cubic Cu₃Fe₄DyO₁₂ in Im3̄, substitutional rhenium on the iron site (ReFe), 1 in 8 by HSE06 (remark: doubtful) → total spin moment per cell 25 Bohr magnetons
rhombohedral Ga₂SeS in R3m, neutral selenium-on-gallium antisite (SeGa) (next to 1 Ga and 3 Se), 28-atom cell by LDA → total spin moment per cell 0.963 Bohr magnetons, maximum spin magnetic moment on a single atom 0.149 Bohr magnetons
CoNi7Si2Ge2 in Pm, Fe substituting for Ni (next to 1 Co, 1 Ge, 7 Ni and 4 Si), 1 in 14 by HSE06 → average DOS within approximately ±0.4 eV of the Fermi level 0.304 states/eV per atom
tetragonal Pd₃RhCa₄ in P4/mmm, neutral rhodium monovacancy (VRh), 32-atom cell, from the pure elements by HSE06 (remark: doubtful: it includes the strain energy of another functional's geometry) → defect formation energy 0.58 eV